Co2NiAl (space group R3m, rhombohedral), Zn dopant on an Al site (next to 6 Al and 6 Co), with 12.5% zinc by DFT-PBEsol → unit-cell edge length a 2.556 Å, c 47.30 Å, average distance from the dopant site to its 12 nearest neighbors 2.532 Å, change in cell volume per atom -0.052 %
Sc3Pd2Ge4 (space group C2/m, monoclinic) by DFT (r2SCAN) → unit-cell edge length a 10.54 Å, length of lattice vector b 4.080 Å, c 7.943 Å
Ta2NbIn2S6 (space group C2, monoclinic) by DFT-PBEsol → unit-cell edge length a 9.948 Å, length of lattice vector b 5.744 Å, c 8.536 Å
Mn3B2 (space group P4/mbm, tetragonal) by DFT (r2SCAN) → unit-cell edge length a 5.469 Å, c 2.959 Å
PbCd5S3Te3 (space group Cm, monoclinic) by hybrid DFT (HSE06) → unit-cell edge length a 15.24 Å, length of lattice vector b 4.405 Å, c 12.72 Å
CoPtPdCu (space group P4mm), Ga substituting for Cu, 1 in 8 by DFT (r2SCAN) → unit-cell edge length a 2.730 Å, c 7.168 Å, average distance from the dopant site to its 12 nearest neighbors 2.685 Å, change in cell volume per atom 0.484 %
Sr2Ag (space group C2/m, monoclinic) by DFT (r2SCAN) → unit-cell edge length a 14.36 Å, length of lattice vector b 4.360 Å, c 9.591 Å
TaMoIr2Co4 (space group Amm2, orthorhombic) by DFT (r2SCAN) → unit-cell edge length a 4.230 Å, length of lattice vector b 5.327 Å, c 9.128 Å
Pt3In (space group C2/m, monoclinic), Ge dopant on an In site, site fraction 1/8 by DFT (r2SCAN) → unit-cell edge length a 5.813 Å, length of lattice vector b 5.814 Å, c 8.179 Å, average distance from the dopant site to its 12 nearest neighbors 2.801 Å, change in cell volume per atom -0.605 %
Sr2SI2 (space group C2/m, monoclinic) by r²SCAN+D3(BJ) → unit-cell edge length a 7.737 Å, length of lattice vector b 4.468 Å, c 10.73 Å, density 4.130 g cm⁻³, average nearest-neighbor distance 3.140 Å, mean separation ⟨d⟩ between sulfur and its 6 closest neighbors 3.076 Å
La2YO3 (space group P-3m1) by DFT (r2SCAN) → unit-cell edge length a 3.511 Å, c 8.960 Å, density 7.200 g cm⁻³, average nearest-neighbor distance 2.441 Å, shortest interatomic distance 2.346 Å
NiAs-type niobium monosulfide by DFT (r2SCAN) → unit-cell edge length a 3.297 Å, c 6.631 Å [measured: a = 3.32, c = 6.46 Å (NiAs type)]
Ti2Cr2C3 (space group C2/m, monoclinic) by DFT-PBEsol → unit-cell edge length a 10.05 Å, length of lattice vector b 2.944 Å, c 5.055 Å, density 5.497 g cm⁻³, average nearest-neighbor distance 1.977 Å, conventional-cell β 107.7 degrees
Ge5Si (space group P-1, triclinic), Al dopant on a Ge site (site 5 of 5), site fraction 1/20 by DFT (r2SCAN) → unit-cell edge length a 3.970 Å, length of lattice vector b 6.910 Å, c 10.57 Å, average distance from the dopant site to its 4 nearest neighbors 2.448 Å, change in cell volume per atom 0.443 %
CaCl2 (space group Pbcn), Bi substituting for Ca, 1 in 8 by DFT (r2SCAN) → unit-cell edge length a 6.267 Å, length of lattice vector b 7.635 Å, c 7.148 Å, average distance from the dopant site to its 6 nearest neighbors 2.925 Å, change in cell volume per atom 2.613 %
InGa4As3Sb2 (space group R3m, rhombohedral) by DFT (r2SCAN) → unit-cell edge length a 4.206 Å, c 51.56 Å, density 5.434 g cm⁻³, average nearest-neighbor distance 2.532 Å, shortest interatomic distance 2.452 Å
Sr2CaPt4Ga3 (space group C222, orthorhombic), Ni dopant on a Pt site (site 3 of 3), site fraction 1/12 by DFT-PBEsol → unit-cell edge length a 6.019 Å, length of lattice vector b 5.983 Å, c 11.27 Å, average distance from the dopant site to its 5 nearest neighbors 2.619 Å, change in cell volume per atom -0.841 %
LiCd2InTe4 (space group I-42m), Si substituting for In, 1 in 4 by DFT (r2SCAN) → unit-cell edge length a 6.542 Å, c 12.73 Å, average distance from the dopant site to its 4 nearest neighbors 2.678 Å, change in cell volume per atom -0.894 %
MnAu5Al (space group P4/mmm, tetragonal) by DFT (r2SCAN) → unit-cell edge length a 4.203 Å, c 6.991 Å
Mg4La2RhAg (space group Amm2) by DFT (r2SCAN) → unit-cell edge length a 8.213 Å, length of lattice vector b 4.529 Å, c 10.45 Å
ScVO4 (space group C2/c), Ir substituting for V, 1 in 4 by DFT (r2SCAN) → unit-cell edge length a 6.606 Å, length of lattice vector b 10.54 Å, c 4.801 Å, average distance from the dopant site to its 4 nearest neighbors 1.914 Å, change in cell volume per atom 0.583 %
magnesium metasilicate post-perovskite (space group Cmcm, orthorhombic) by hybrid DFT (HSE06) → unit-cell edge length a 2.679 Å, length of lattice vector b 9.081 Å, c 6.642 Å
barium zirconate (space group I4/mcm, tetragonal), Y dopant on a Zr site, site fraction 1/8 by DFT (r2SCAN) → unit-cell edge length a 5.973 Å, c 8.478 Å, average distance from the dopant site to its 6 nearest neighbors 2.214 Å, change in cell volume per atom 1.739 %
MnGa (space group R-3m, rhombohedral), Si dopant on a Ga site (site 1 of 3), site fraction 1/13 by DFT (r2SCAN) → unit-cell edge length a 12.59 Å, c 7.905 Å, average distance from the dopant site to its 12 nearest neighbors 2.573 Å, change in cell volume per atom -2.255 %